1. Pd5Zn2Al [#139]: DFT-r2SCAN V/N 14.2 Å^3/atom
2. In3Ga2P4Sb [R3m], (11-20) surface, 6.2 Å film: DFT-r2SCAN calculated E_g^dir 0.729 eV